TaN(100) (cubic, clean, distorted), Ta atom (bonded to 5 Cl, and to N and 2 Ta of the surface) of intact adsorbed TaCl5, θ = 0.65 nm⁻² / RPBE ΔSCF on r2SCAN+rVV10 geometries (remark: its lab check passed, but had no case like this; the thin slab distorts; the surface is metastable, as it has a lower form; the slab is probably too thin, so it may be 0.4 eV off; less sure for a transition metal in a compound) / Ta 4f7/2 chemical shift referenced to the substrate's own Ta 4f7/2 line -0.30 eV
clean NiSi(010) (Pnma setting, b the shortest axis), Ta atom (bonded to 4 N) of intact adsorbed Ta(NtBu)(NEt2)3, θ = 0.44 nm⁻² / PBEsol ΔSCF on r2SCAN+rVV10 geometries (remark: not checked against measurements; the thin slab distorts; the surface is metastable, as it has a lower form; less sure for a transition metal in a compound) / core-level Ta 4f7/2 binding-energy shift (relative to Ta bonded to 4 N in gaseous Ta(NtBu)(NEt2)3, after adding the adsorbate-free surface's work function) 0.32 eV